Computed values

crystal & space group & system & functional & remark & result \\
\hline
perovskite-structured BaTiO3 with 1 vacancy on the Ba sublattice and 1 on the O sublattice per 8 f.u. & - & Cm symmetry, lowest in energy of the configurations tested, zero-stress cell, axes a_pc ≤ b_pc ≤ c_pc, single domain at constant strain and 0 K & DFT-PBEsol & the same calculation in r2SCAN+rVV10 missed its lab check; the cell is polar, so this may be a frozen ferroelectric's response & lowest principal static permittivity 23.4; middle principal static permittivity 77.1; highest principal static permittivity 102 \\
α-Al2O3 & - & zinc-on-aluminum substitution (Zn_{Al}), -1 charge state, 1 × 10²⁰ defects per cm³, excluding phonon scattering by free carriers & r2SCAN + T-matrix and Boltzmann transport & this method missed its lab check on dopants that give free carriers & mean phonon-defect scattering rate from the mass change alone (2 THz) 0.16 ns⁻¹; mean phonon-defect scattering rate from the mass change alone (3 THz) 1.1 ns⁻¹; mean phonon-defect scattering rate from the mass change alone (4 THz) 5.0 ns⁻¹; mean phonon-defect scattering rate from the mass change alone (6 THz) 92 ns⁻¹; mean phonon-defect scattering rate from the mass change alone (8 THz) 85 ns⁻¹; mean phonon-defect scattering rate from the mass change alone (12 THz) 38 ns⁻¹ \\
periodic anatase TiO2/SnO2 (001) heterostructure & - & 2 and 2 cation planes in turn, stress-free, space group Pmma, the ideal anatase cell's axes a ≤ b & DFT-PBEsol & the same calculation in r2SCAN+rVV10 missed its lab check & soft-mode frequency along a 105 cm-1; soft-mode frequency along b 36 cm-1; soft-mode frequency along c 394 cm-1; soft-mode share of the ionic permittivity along a 0.72; soft-mode share of the ionic permittivity along b 0.58; soft-mode share of the ionic permittivity along c 0.86 \\
[Mn(HO2)2(H2O)4] dissolved in water & - & octahedral, sextet, ligand bound by 2 O, protonated at O ×2; ligand, in any protonation state: peroxide & B3LYP-D4/C-PCM with no outer waters & - & highest harmonic wavenumber 3836 cm-1 \\
acetylacetonate ligand transfer to the Al/Ni-terminated NiAl(110) surface (AlH2(acac)* → AlH2* + acac*) & - & acac: acetylacetonate & rev-vdW-DF2 & this method puts whole depositions too far uphill & reaction energy (each species adsorbed separately) 1.09 eV \\
dissociation of adsorbed Al(CH3)3 into adsorbed Al(CH3)2 and CH3 on Cl-precovered, Al-terminated θ-CuAl2(001) (8.2 Cl/nm²) & - & 1.46 nm² surface supercell & r2SCAN+rVV10//rev-vdW-DF2 & the same calculation in rev-vdW-DF2 missed its lab check on clean surfaces' barriers; the surface itself rearranges; the layer rearranges into a higher form than its reference, and a lower one may exist & activation barrier from the adsorbed reactant 0.79 eV \\
Si & #227 & ordered alloy with Se substituting for 1 of 16 Si atoms, neutral Si15Se supercell, space group F-43m, (111)[11-2] shear, all other stress components relaxed & DFT (r2SCAN) & - & strain energy (at 1.4% shear strain) 0.4 meV/atom; strain energy (at 3.5% shear strain) 2.7 meV/atom; strain energy (at 7% shear strain) 10.0 meV/atom; strain energy (at 10.5% shear strain) 20.9 meV/atom; strain energy (at 14% shear strain) 35.6 meV/atom; strain energy (at 17.5% shear strain) 54.0 meV/atom \\
amorphous InGaZnO4 with 6.9 OH per nm² & - & reaction O-H* + InCl3 → O-InCl2* + HCl (first ligand exchange), 1.16 nm² cell & RPBE//r2SCAN+rVV10 & r2SCAN+rVV10 missed its lab check on barriers; a lower path may exist; one patch of a glass that a learned potential made & activation barrier (from the adsorbed state) 1.07 eV; transition-state energy (relative to the separated reactants) 0.42 eV; reverse barrier (from the adsorbed products) 0.07 eV; overall barrier (largest rise from any state to a later one, desorption included) 1.07 eV \\
SiH3(NiPr2) adsorbed on bare Si0.5Ge0.5(100), with buckled dimers (p(2×2)) & - & coverage 0.82 per nm², intact & r2SCAN+rVV10 & one random arrangement of the alloy & net Bader charge on the adsorbate -0.03 e; vacuum level shift on adsorption -1.00 eV \\
adsorbed AlH3(N(CH3)3) on IrAl(110) with Al/Ir termination & - & - & rev-vdW-DF2 & this method missed its lab check on binding energies & harmonic free energy of adsorption at 10 Pa (200 °C) -2.35 eV; harmonic free energy of adsorption at 10 Pa (300 °C) -2.09 eV; harmonic free energy of adsorption at 10 Pa (400 °C) -1.84 eV \\
Si dangling bond backed by three C near the nitrided SiO2/4H-SiC interface on the polar faces & - & 0.7 Å into the 4H-SiC from interface 1, the Si face, (0001), of 4H-SiC against nitrided SiO2 & hybrid DFT (HSE06) & one site in one model; shallow levels aren't counted & stable charge with the Fermi level at the VBM of 4H-SiC 1 e; stable charge with the Fermi level at the CBM of 4H-SiC -1 e \\
surface reaction CH3CHOH_ads → CH3CHO_ads + H_ads on single-crystal Rh(111) & - & - & harmonic transition-state theory on r2SCAN+rVV10//rev-vdW-DF2 & the same calculation in rev-vdW-DF2 missed its lab check on barriers; the slab's lower magnetic state isn't used & log10 of the forward rate constant in s⁻¹ (200 °C) 6.8; log10 of the forward rate constant in s⁻¹ (300 °C) 7.9; log10 of the forward rate constant in s⁻¹ (400 °C) 8.7; log10 of the backward rate constant in s⁻¹ (300 °C, per site at unit coverages) 4.0 \\
clean (0001) facet of Ru & - & reaction [C6H5N]H* + Ru(EtCp)(NC4H4) → [C6H5N]Ru(NC4H4)* + EtCpH (Ru(EtCp)(NC4H4) = (ethylcyclopentadienyl)(pyrrolyl)ruthenium) at a full inhibitor layer of aniline (bound by aniline → C6H6N* + ½ H2; 1.9 per nm²), 1.57 nm² supercell, gas pressure 10 Pa & transition-state theory on rev-vdW-DF2//r2SCAN+rVV10 & not checked against measurements; a higher saddle may lie on the way; other bonds change too; with estimated vibrations & log10 of the rate constant of the reaction from the adsorbed state in s⁻¹ (250 °C) -3.8 \\
the gas-phase dissociative electron attachment e⁻ + MoOCl(OtBu) → MoO(OtBu)⁻ + Cl & - & - & r2SCAN-D4//ωB97X-D3(BJ) & not checked against measurements & thermochemical threshold energy at 0 K 3.65 eV \\
gaseous S(OH)(OEt)⁻ & - & doublet, rearranged, anion of: ethoxo(hydroxo)sulfur & ωB97X-D3(BJ) & - & Hirshfeld charge on the S atom -0.36 e; Hirshfeld spin population on the S atom 0.63 \\
gaseous Ta(NtBu)(NMe2) & - & name: (tert-butylimido)(dimethylamido)tantalum & PBE0-D3(BJ)//ωB97X-D3(BJ) & - & electronic energy of the triplet relative to the singlet 0.37 eV \\
substitutional N at the O site in a-InGaZnO with In:Ga:Zn = 5:1:3 & - & site-averaged & DD-PBE0 & a learned potential made the glass; not checked against measurements, and a related check on crystals missed & transition level below conduction band (+1/-1) 0.87 eV; transition level above valence band (+1/-1) 1.98 eV \\
[VOF3(HF)(H2O)] dissolved in water & - & distorted octahedral coordination, spin singlet & ωB97M-V/SMD//B3LYP-D4 with no outer waters & - & HOMO energy -12.785 eV; LUMO energy (may be a diffuse state) -1.556 eV; continuum solvation energy -75.3 kJ/mol; dipole moment 7.90 D \\
a-WO3 with 4.1 OH/nm² (W native oxide model) & - & reaction O-H* + butanal → O-(butanal·H)*, 1.46 nm² surface unit cell & HSE06-D3(BJ)//r2SCAN+rVV10 & r2SCAN+rVV10 missed its lab check on barriers; one patch of a glass that a learned potential made & activation barrier (from the adsorbed state) 0.46 eV; transition-state energy (relative to the separated reactants) -0.53 eV \\
B4 ZnO & - & oxygen–zinc divacancy (V_{O}–V_{Zn}), charge +1, spin 1/2, about C1 symmetry, nucleus: Zn with 4 O at 1.93 to 1.99 Å, 1.99 Å from the atom with the most spin & hybrid DFT (HSE06) & the isotropic part lacks core polarization & isotropic ⁶⁷Zn hyperfine coupling a -20.3 MHz; axial ⁶⁷Zn hyperfine coupling b (A∥ = a + 2b) -1.94 MHz \\
LaF3 (0001) & - & reaction La* + THF(g) → La(THF)* at a top La atom (originally bonded to 9 F), surface unit cell of 1.33 nm² & HSE06-D3(BJ)//r2SCAN+rVV10 & not checked against measurements & reaction energy of the ligand's uptake -0.92 eV \\
C + Tl system (two neutral atoms in free space) & - & lowest-energy state found, with respect to the isolated atoms & scalar-relativistic r2SCAN & not checked against measurements & interaction energy (0.2 Å apart) 7677.6 eV; interaction energy (0.25 Å apart) 4767.6 eV; interaction energy (0.3 Å apart) 3127.1 eV; interaction energy (0.35 Å apart) 2115.5 eV; interaction energy (0.4 Å apart) 1480.9 eV; interaction energy (0.45 Å apart) 1070.0 eV \\
entrance-channel complex of the gas-phase PtCl2(CO) + CH4 → PtH(CH3)Cl2(CO) oxidative addition & - & spin multiplicity 1 & r2SCAN-D4//ωB97X-D3(BJ) & not checked against measurements & enthalpy at 298 K relative to the separated reactants -46.5 kJ/mol \\
the reaction Al(CH3)3* → Al(CH3)2* + CH3* on W(110) & - & - & harmonic transition-state theory on optB88-vdW//rev-vdW-DF2 & the same calculation in rev-vdW-DF2 missed its lab check on barriers; the saddle is mainly another motion than the bond's breaking & log10 of the forward rate constant in s⁻¹ (200 °C) 12.6; log10 of the forward rate constant in s⁻¹ (300 °C) 12.7; log10 of the forward rate constant in s⁻¹ (400 °C) 12.8; log10 of the backward rate constant in s⁻¹ (300 °C, per site at unit coverages) 6.3; log10 of the reaction probability per collision from the gas (300 °C) 0.0 \\